Computed values

With PBEsol, we obtain for Cs4CuAgAs2 [C2/m] a formation energy of -0.34 eV/atom.

Calculations on the (10-11) surface of D019 WIr<sub>3</sub> (9.7 Å slab) with r2SCAN yield a surface energy of 3.46 J/m2.

With PBEsol, we obtain for gallium replacing aluminum (site 3 of 3) in ordered In<sub>0.25</sub>Al<sub>0.75</sub>P [Cm] (sublattice concentration 1/18) a calculated widest gap near the Fermi level of 1.563 eV and a calculated gap between filled and empty levels of 1.563 eV.

With PET-OMat-S (machine-learned potential), we obtain for the (110) surface of V<sub>2</sub>NbTa<sub>2</sub>C<sub>5</sub> [I4/mmm] (8.7 Å slab) a surface energy of 1.01 J/m2.